Calculations on Al_{Si} in MgGa2SiAs4 (I-42m, tetragonal) (growth conditions giving the lowest defect formation energy) with r2SCAN with HSE06 band edges yield a formation energy with Fermi level in mid gap of 0.39 eV. With r²SCAN, we obtain for vacancy-assisted diffusion of substitutional Nb on W sites in bcc W (Im-3m, cubic) a migration barrier (in all three dimensions) of 1.87 eV, a top of the highest hop in which the guest moves of 1.40 eV, an activation energy of diffusion of 5.53 eV, a vacancy formation energy of 3.67 eV and a solute-vacancy binding energy (positive if they attract) of 0.01 eV. As measured, W (phase not stated) has an activation energy of diffusion of 137.6 kcal/mol (polycrystal, for Nb, 1578 to 2640 K, radiotracer).